According to r2SCAN on HSE06 geometries, an Ir_Zr center in monoclinic zirconium oxide (q = +2, S = 3/2, approximately C1 symmetry) has a net spin on all the Ir atoms of 1.53 electrons, a net spin on all the O atoms of 1.43 electrons and a net spin on all the Zr atoms of 0.03 electrons. According to r2SCAN on HSE06 geometries, an Ir_Si center in alpha-quartz silicon dioxide (P3_221, No. 154) (q = -1, S = 1, approximate C2 symmetry) has a net spin on all the Ir atoms of 1.38 electrons, a net spin on all the O atoms of 0.60 electrons and a net spin on all the Si atoms of 0.01 electrons.